[HSE06] ordered CdTe0.75S0.25 in R3m: atomic volume = 32.7 A^3/atom
[r2SCAN+rVV10] Ag3NbTe4 in P-43m: shear modulus = 11 GPa, Young's modulus = 29 GPa
[r2SCAN] CsLiCrO4 in P21/c: crystal density = 3.47 g/cc, decomposition energy ΔEd (compound minus competing phases) = -15 meV per atom, cohesive energy per atom = 4.61 eV atom⁻¹
[HSE06] Ba6ZrO8 in Fm-3m: maximum directional lattice thermal conductivity κ_lat at T = 300 K (BTE with HSE06 force constants) = 1.67 W/m·K